{"formula": "AlN", "case": "technetium at the aluminum position (Tc_Al), charge -2, spin 2, about Cs symmetry, nucleus: Al with 4 N at 1.87 to 1.90 Å, 5.09 Å from the atom with the most spin, mean of 2 alike", "xc": "r2SCAN on HSE06 geometries", "remark": "the sign means little, as η is near 1", "²⁷Al quadrupolar coupling constant [MHz]": -2.12}
{"formula": "alpha-Al2O3", "sg": "No. 167", "case": "cobalt at the aluminum position (Co_Al), charge -2, spin 1, about C3 symmetry, nucleus: Al with 6 O at 1.77 to 2.02 Å, 3.18 Å from the atom with the most spin, mean of 3 alike", "xc": "DD-PBE0 on HSE06 geometries", "²⁷Al quadrupolar coupling constant [MHz]": -6.33, "Voronoi atomic spin population ρ [electrons]": 0.000}